Simulation summary

| crystal | symmetry | functional | remark | result | lab value |
|---|---|---|---|---|---|
| Hg₂SiO₄ | I4̄2d | HSE06 | - | computed energy gap 4.12 eV | - |
| LiCu₃O₂ | Ibam | r2SCAN | - | crystallographic density D_x 5.81 g/cc; energy relative to competing phases 13 meV per atom; cohesive energy 4.06 eV per atom | - |
| RbSmCdTe₃ | Cmcm | PBE | - | atomic volume 38.2 Å³/atom | - |
| SrRh₂Ge | R3̄m | r2SCAN | - | atomic volume 18.4 Å³/atom | - |
| LiMgGaF₆ | P4₂nm | HSE06 | - | computed energy gap 8.76 eV | - |
| LiCoO₂ | Pmmn | r2SCAN | - | crystallographic density D_x 5.09 g/cc; energy relative to competing phases 85 meV per atom; cohesive energy 4.66 eV per atom | LiCoO2 (layered rhombohedral, R-3m): density = 5.05 g/cm³ |
| Pb₂HgTiO₅ | P4mm | r2SCAN | - | magnetic moment per atom 0.00 μ_B/atom | - |
| IrSi₃P₃ | Cm | r2SCAN | - | crystallographic density D_x 5.25 g/cc; energy relative to competing phases -106 meV per atom; cohesive energy 5.00 eV per atom | - |
| Tm₆MnBi₂ | P6̄2m | r2SCAN | - | formation energy per atom -0.54 eV per atom | - |
| quartz-type GeO₂ | - | r2SCAN+rVV10 | - | formation energy per atom -1.78 eV per atom | formation enthalpy = -551 kJ/mol (hexagonal, 298 K) |
| LiCu₃O₄ | P1̄ | r2SCAN linear response | - | Weiss temperature from linear-response exchange parameters -45 K | - |
| Th₃NiAs₆ | P4/nmm | r2SCAN | - | computed energy gap 0.00 eV | - |
| Ti3In | Pm-3n | r2SCAN | - | magnetic moment per atom 0.00 μ_B/atom | - |
| CsCl-type CsI | - | r2SCAN+rVV10 | - | formation energy per atom -1.80 eV per atom | formation enthalpy = -1.75 eV/atom (298 K) |
| half-Heusler HfRhSb | F-43m | PBE | - | atomic volume 20.9 Å³/atom | - |
| CoMoCl6 | C2 | r2SCAN+U | the magnetic order is undecided | maximum local magnetic moment 2.65 μ_B; energy gain of the FM state over the most stable alternative spin configuration -10 meV per magnetic atom | - |